Simulation summary

| compound | system | theory | remark | binding energy offset of the gallium 2p3/2 photoemission peak from the substrate's own peak [eV] |
|---|---|---|---|---|
| OH-terminated amorphous InGaZnO₄ (6.9 OH nm⁻²) | surface Ga atom (bonded to 5 O; 4.4 Å below the adsorbate-free surface's top heavy atom) beside intact adsorbed BCl3, coverage 0.86 per nm² | HSE06 ΔSCF on r²SCAN+rVV10 geometries | its lab check passed, but had no case like this; one small patch, and a learned potential made the glass; the surface is metastable, as it has a lower form; a bond of the surface opens | 0.24 |